Task: estimate the HSE06-D3(BJ)//r²SCAN+rVV10 result for the reaction B-O-H* + ZrCl4 → B-O-ZrCl3* + HCl (next cycle's ligand exchange; following O-H* + BCl3 → O-BCl2* + HCl and then O-BCl2* + H2O → O-BCl(OH)* + HCl and then O-BCl(OH)* + H2O → O-B(OH)2* + HCl; the grafted B is bonded to one O of the surface) on α-cristobalite SiO2(101) with 4.9 single silanols per nm² (1.63 nm² cell) (remark: r2SCAN+rVV10 missed its lab check on barriers).
Answer: energy barrier relative to the adsorbed reactants 0.81 eV, transition-state energy relative to the separated reactants -0.36 eV, reverse activation energy relative to the adsorbed products 0.32 eV and overall kinetic barrier (largest E_later − E_earlier over all pairs of states, counting desorption) 1.03 eV

Q: What does ωB97M-V/SMD//B3LYP-D4 give for the fifth intermediate in the aqueous cleavage of the Si-O bond of Si(NH2)2(OH)-OSiH3 (a cluster model of silicon oxynitride) by HF with H3PO4 (3 further explicit waters, etchant at 1 mol/L, its parts already together, associative path; at this point: adduct)?
A: The WBI of the Si–O bond to the leaving group is 0.41, the IAO charge on the central Si atom is 1.84 e, the IAO-derived partial atomic charge on the O being displaced is -0.86 e and the Si-F Wiberg bond order (new bond) is 0.52.

Task: estimate the r²SCAN+rVV10 with HSE06 band edges result for Sb replacing Zn in MgZnSe2 (P-4m2, No. 115) (ordered alloy).
Answer: zero-phonon line (ZPL) for hole capture at q = 0 2.00 eV, E_rel (h⁺ capture at q = 0) 0.78 eV, average phonon energy ⟨ħω⟩ for hole trapping at a defect of charge 0 16 meV, Huang–Rhys factor (lower bound) for hole capture in the 0 charge state 49.5, crossing-point barrier for nonradiative multiphonon hole capture by the center in charge state 0 0.48 eV and spectral width of the emission at T = 300 K (h⁺ capture, initial q = 0) 0.48 eV

Q: What does rev-vdW-DF2 + harmonic transition-state theory give for inward migration of B at Al-terminated γ-TiAl(110) (indices of the four-atom cell, 1.5 B atoms/nm², from its most stable site on the surface to that up to 2.15 Å deep) (remark: not checked against measurements)?
A: The log₁₀ k (T = 200 °C, k in s⁻¹) is 1.9, the log₁₀ k (T = 300 °C, k in s⁻¹) is 3.8 and the log₁₀ k (T = 400 °C, k in s⁻¹) is 5.2.

Q: What does RPBE//r²SCAN+rVV10 give for the reaction AsH* → As* + H* (decomposition of an adsorbed fragment; the group's H moves to a surface Si atom that is two bonds from its site) bridging the two atoms of one dimer (Si and Si) on Si(001)-(2×1), bare except at the reaction site (2.36 nm² surface cell) (remark: r2SCAN+rVV10 missed its lab check on barriers; a spin crossing wasn't calculated; the path was followed in a higher electronic state)?
A: The activation energy is 0.62 eV.

Q: What does r²SCAN give for Si on Y's site next to Zr on Y's site in cubic Y2O3 (Ia-3) (charge -2, C1 symmetry, local vibrational mode: the only one found about its light atoms, mainly a stretch of O-Si)?
A: The normalized kinetic energy distribution (KED) weight in the mode for a neighboring O atom 1.77 Å away from the defect's Si is 0.56 and the fractional contribution of the defect's silicon atom to the kinetic energy of the mode is 0.18.

Task: estimate the r²SCAN result for a free-standing [110] nanowire (d = 0.94 nm) of titanium trialuminide (I4/mmm, No. 139) (Al3Ti-type (D022), 24 atoms per axial period, composition Al18Ti6) (remark: this method missed its lab check on elements' work functions; magnetic here, unlike the bulk, perhaps spuriously).
Answer: work function 4.05 eV

Q: What does HSE06 ΔSCF on r²SCAN+rVV10 geometries give for a surface Zr atom (bonded to 6 O, and to Cl of the adsorbate; 1.3 Å below the adsorbate-free surface's top heavy atom; one of 4 alike) beside reacted SiMeCl3 (split into CH3Cl2Si (on O and Zr) and Cl (on Zr)) on clean monoclinic ZrO2(-111) surface (coverage = 0.75/nm2) (remark: its lab check passed, but had no case like this; its calibration, in a metal, may not carry over; other products may be lower; less sure for a transition metal in a compound)?
A: The Zr 3d5/2 core-level binding energy (CLBE, from the surface's pre-adsorption vacuum level, aligned to one measured peak) is 186.85 eV.

Task: estimate the optB88-vdW//rev-vdW-DF2 result for (CH3)2NNH2 adsorbed on the Mo(110) surface precovered with 4.5 × 10^14 N(CH3)2/cm² (surface cell area 1.12 nm²) (remark: the same calculation in rev-vdW-DF2 missed its lab check on clean surfaces; the layer rearranges into a higher form than its reference, and a lower one may exist).
Answer: adsorption energy E_ads (negative = bound) -0.61 eV and weakening of adsorption relative to the clean surface (positive if weaker) 1.19 eV

Task: estimate the HSE06 on r²SCAN geometries result for BAs (F-43m) with Te on 1.56% of the As sites (5.7×10²⁰ cm⁻³) (periodic array of neutral dopants, at the undoped r2SCAN lattice, no spin-orbit coupling) (remark: not checked against measurements).
Answer: Fermi energy EF above the conduction-band minimum (CBM) 0.200 eV

Q: What does r²SCAN ΔSCF give for an O atom (neighbours Ga at 1.87 Å (which has 4 O), Zn at 1.99 Å (4 O), Zn at 2.04 Å (4 O), Zn at 2.08 Å (4 O)) in amorphous Ga-Zn oxide (Ga:Zn = 1:1) (defect-free, quenched sample 8) (remark: not checked against measurements; a learned potential made the glass)?
A: The ΔBE(O 1s) relative to the O mean in the defect-free film is 0.23 eV.

Q: What does RPBE at r²SCAN's lattice give for La replacing Zr neighboring H at an interstitial site in hafnium zirconate (Pc, No. 7) (C1-symmetric defect in the 0 charge state, polar orthorhombic host with alternating hafnium and zirconium (001) planes)?
A: The d(H–O) at the defect is 0.978 Å and the H···O distance from the defect H atom to the nearest acceptor it points toward is 1.901 Å.

Task: estimate the r²SCAN result for an In atom (bonded to 4 O; to 5 O without the defect; 2.25 Å from the defect) at an O vacancy (charge +2; the missing O was bonded to 4 In; nearest metals In at 2.0 Å, In at 2.3 Å, In at 2.3 Å, In at 2.4 Å and Ga at 3.8 Å) in amorphous 2:3:1 indium-gallium-zinc oxide (remark: such values missed their lab check, which had only other elements; a learned potential made the glass; includes a lasting rearrangement of the glass).
Answer: ¹¹⁵In NMR quadrupolar coupling parameter C_Q -263 MHz and EFG asymmetry parameter η 0.81

Task: estimate the ωB97M-V/C-PCM//B3LYP-D4 result for Ti–N bond cleavage in TiF3-NH2 (a cluster model of an oxidized titanium nitride surface) by HF in aqueous solution (explicit solvation by 3 further H2O, 1 mol dm⁻³ etchant, mechanism in which the metal first coordinates the new ligand) (remark: this method missed its lab check; the metal has fewer neighbors than in many solids, so may react far more easily than its film; the metal may hold too few waters; ωB97M-V's barriers on metals are below measured ones).
Answer: largest free energy barrier at 25 °C measured from the reactants or any preceding minimum 64.7 kJ/mol and log₁₀(k_TST/s⁻¹) per bond (25 °C, [etchant] = 1 M) 1.5

Q: What does PBEsol + non-self-consistent spin-orbit coupling give for a suspended (111)-oriented film, 0.68 nm in thickness, of platinum (Fm-3m, No. 225) (thickness: 3 atomic layers, top-side adsorbate: ordered H at 7.5 atoms/nm², temperature: 300 K, transport direction: [1-21]) (remark: not checked against measurements)?
A: The ballistic conductance per unit width for a Fermi level shift of -0.2 eV is 11.7 G₀/nm, the ballistic conductance per unit width for a Fermi level shift of -0.1 eV is 11.7 G₀/nm, the ballistic conductance per unit width for a Fermi level shift of +0.1 eV is 12.3 G₀/nm and the ballistic conductance per unit width for a Fermi level shift of +0.2 eV is 10.4 G₀/nm.

Q: What does RPBE give for an intact Si-O bond near the HfSiO4/Si interface on the (001) face (0.1 Å into the Si from interface 1, the upper (001) face of Si against HfSiO4, total charge 0, reaction: among the atoms of Si-O + H2O, a step that breaks O-H and forms Si-O and O-H) (remark: one path at one site in one model; a more direct path may be much lower; not checked against measurements)?
A: The activation barrier in the forward direction is 1.67 eV and the ETS − EFS is 0.58 eV.

Q: What does r²SCAN on HSE06 geometries give for a missing B atom neighboring H at an interstitial site in cubic boron nitride (charge -1, spin 1/2, about Cs symmetry, nucleus: B with 4 N at 1.53 to 1.58 Å, 1.53 Å from the atom with the most spin, mean of 2 alike)?
A: The ¹¹B quadrupolar coupling constant CQ is 0.42 MHz and the net spin within the atom's Voronoi cell is -0.007 electrons.

Task: estimate the LDA result for Hf0.5Zr0.5O2 (polar orthorhombic Pca2₁) doped with Er on 6.25% of the cation sublattice and charge-balanced by vacancies on 1.56% of O sites ((001)-oriented film at +2% biaxial strain, single Hf15Zr15Er2O63 special quasirandom structure, lowest unconstrained polarization-switching path found for 32 formula units) (remark: not checked against measurements; the path passes a structure below both polar states; may be too low; its saddle is one of uniform reversal).
Answer: energy barrier for polarization reversal 17.1 meV per formula unit

Task: estimate the r²SCAN result for Ru (Fm-3m) (in biaxial tension in (111), equal strains in the plane, free along its normal) (remark: run without spin, though a magnetic state lies lower at the highest stress; past the first instability in r2SCAN).
Answer: strain energy at 15% biaxial strain 843.4 meV atom⁻¹ and strain energy at 16% biaxial strain 919.9 meV atom⁻¹

Q: What does HSE give for W on Hf's site next to a vacancy of Hf in monoclinic HfO2 (P21/c) (charge -1, spin 1/2, about C1 symmetry, nucleus: O with 2 Hf at 2.11 to 2.22 Å, with the most spin) (remark: this charge is never the stable one)?
A: The l = 1 component of the spin population in the atom's PAW sphere is 0.707 electrons.

Q: What does r²SCAN+rVV10 give for a 4-layer stack of GaSe in AbbA BccB CaaC AccA stacking (sites lettered from the bottom, anions in capitals)?
A: The unit-cell parameter frozen at the single-layer value is 3.751 Å.

Q: What does HSE06 on r²SCAN geometries give for an O atom (bonded to 2 Ga; 3.81 Å from the defect) at an O vacancy (charge +2; the missing O was bonded to 3 Ga; nearest metals Ga at 1.6 Å, Ga at 2.2 Å, Ga at 2.6 Å, Ga at 3.3 Å and Ga at 3.4 Å) in amorphous GaZnO_x (Ga/Zn = 5/1) (remark: such values missed their lab check; a learned potential made the glass; includes a lasting rearrangement of the glass)?
A: The ¹⁷O quadrupole coupling C_Q (eQV_zz/h) is 5.15 MHz.

Task: estimate the HSE06 on r²SCAN geometries result for an In atom (bonded to 5 O; to 6 O without the defect; 2.34 Å from the defect) at an O vacancy holding one H (charge -1; as H on metal; the missing O was bonded to 4 In; nearest metals In at 2.1 Å, In at 2.2 Å, In at 2.3 Å, In at 2.4 Å and Ga at 2.7 Å) in amorphous InGaO_x (In/Ga = 2/1) (remark: such values missed their lab check, which had only other elements; a learned potential made the glass; it may ionize in a larger cell; metals trap two of the electrons, and in HSE06 such forms are almost never as stable as charge +1).
Answer: ¹¹⁵In NMR quadrupolar coupling parameter C_Q -236 MHz

Task: estimate the HISS result for C on O's site in alpha-Al2O3 (R-3c) (net spin 1 μB at charge +3 and 0 μB at charge +2) (remark: it has rearranged away from the named sites; this method missed its lab check).
Answer: (2+/3+) thermodynamic transition level above the valence band edge 3.00 eV and (2+/3+) thermodynamic transition level below the conduction band edge 6.45 eV

Q: What does optB88-vdW//rev-vdW-DF2 give for the fragmentation of adsorbed CHCN into CH and CN adspecies on Al-terminated NiAl(100) (remark: the same calculation in rev-vdW-DF2 missed its lab check)?
A: The ETS − EIS, with the adsorbed reactant as initial state is 1.72 eV.

Q: What does rev-vdW-DF2 give for the surface reaction CH2CH* → C2H2* + H* over ZrSi2(021), Si-terminated, axes c < a < b?
A: The d(C–H) at the transition state for the bond being cleaved is 1.58 Å, the ν_imag of the transition state (magnitude, slab frozen) is 872 cm^-1, the net Bader charge of the adsorbate at the transition state is -1.59 e and the ZPE correction to the forward barrier is -0.18 eV.

Q: What does RPBE//rev-vdW-DF2 give for O2 on Cl-precovered Rh(211) (5.6 Cl/nm²) (surface cell area 1.07 nm²) (remark: the same calculation in rev-vdW-DF2 missed its lab check on clean surfaces; an adsorbed state may be short-lived)?
A: The adsorption energy E_ads (negative = bound) is -0.10 eV.

Task: estimate the HISS result for V_O in amorphous Sn-Zn-O (Sn:Zn = 2:1 at. ratio) (site average, EF at the conduction-band edge, referenced to ½O2) (remark: a learned potential made the glass; not checked against measurements; some of its traps are shallow in r2SCAN, and may ionise in a larger cell).
Answer: E^f (q = 0) 3.74 eV

Q: What does r²SCAN+rVV10//rev-vdW-DF2 give for the decomposition of adsorbed AlCl3 to adsorbed AlCl2 and adsorbed Cl on aluminum-terminated RuAl(100) with 14.9 preadsorbed aluminum atoms per square nanometer (surface cell area 1.07 nm²) (remark: the same calculation in rev-vdW-DF2 missed its lab check on clean surfaces' barriers; the layer is metastable; the clean surface's value is doubtful)?
A: The ΔΔE_TS (covered − clean, each vs. gas phase) is 0.69 eV.

Q: What does r²SCAN+rVV10 give for HfO2 with the monoclinic P21/c structure, Lu acceptors on 6.25% of the cation sublattice, O-site vacancies (1.56%) providing charge compensation (in-plane cell vectors of the polar phase's (111) plane scaled by 0% biaxial strain, own orientation of lowest energy, one special quasi-random Hf30Lu2O63 cell) (remark: the monoclinic phase is strongly distorted)?
A: The effective CN of Lu is 5.9, the average bond distance of Lu to its bonded neighbors is 2.199 Å, the effective CN of Hf is 6.2, the average bond distance of Hf to its bonded neighbors is 2.114 Å, the effective CN of O is 3.2 and the average bond distance of O to its bonded neighbors is 2.121 Å.

Q: What does r²SCAN give for an In atom (neighbours O at 2.04, 2.04, 2.10, 2.20 and 2.59 Å; nearest metal Zn at 3.00 Å; 2.74 Å from the defect) at an O vacancy (charge +2; the missing O was bonded to 4 In; nearest metals In at 2.6 Å, In at 2.7 Å, In at 2.7 Å, In at 2.8 Å and Zn at 3.4 Å) in amorphous In-Zn oxide (In:Zn = 1:1) (remark: not checked against measurements; a learned potential made the glass; includes a lasting rearrangement of the glass; without the cell's charged background, about 0.2 eV higher per unit of positive charge; with the core hole its sign may differ)?
A: The initial-state chemical shift of the In 1s binding energy from its mean in the defect-free film is 0.48 eV and the initial-state contribution to the In 1s binding energy shift, referenced to the same atom with no defect present is 0.49 eV.

Task: estimate the r²SCAN+rVV10//rev-vdW-DF2 result for CH2CCHNH2* on Al/Cu-terminated θ-CuAl2(101) (remark: the same calculation in rev-vdW-DF2 missed its lab check on binding energies).
Answer: harmonic Gibbs free energy of adsorption at 10 Pa and 200 °C -1.17 eV, harmonic Gibbs free energy of adsorption at 10 Pa and 300 °C -0.87 eV and harmonic Gibbs free energy of adsorption at 10 Pa and 400 °C -0.57 eV